Simulation summary

DFT (LDA) run on MoSeTe, 2D form, +1.5% biaxial strain in its plane finished: lowest optical phonon at the zone centre (negative if imaginary) = 138.6 cm⁻¹
MACE-MPA-0 (machine-learned potential) run on Hf2BiKO6 in Amm2, No. 38 finished: lowest optical phonon at the zone centre (negative if imaginary) = 39.19 cm⁻¹
DFT-PBEsol run on half-Heusler BiNiY finished: lowest optical phonon at the zone centre (negative if imaginary) = 152.9 cm⁻¹
rev-vdW-DF2 run on CdSn3O4 in P4mm finished: lowest optical phonon at the zone centre (negative if imaginary) = 20.42 cm⁻¹
PET-OMat-S (machine-learned potential) run on NbTa2N3 in P63/mmc, No. 194 finished: lowest optical phonon at the zone centre (negative if imaginary) = 66.19 cm⁻¹
PET-MAD-S 1.6 (machine-learned potential) run on Zn6As3P in R-3m, No. 166 finished: lowest optical phonon at the zone centre (negative if imaginary) = -47.43 cm⁻¹
DFT (LDA) run on wurtzite gallium(III) phosphide finished: lowest optical phonon at the zone centre (negative if imaginary) = 76.00 cm⁻¹
rVV10 run on GaInS2 in P63mc, No. 186 finished: lowest optical phonon at the zone centre (negative if imaginary) = 20.70 cm⁻¹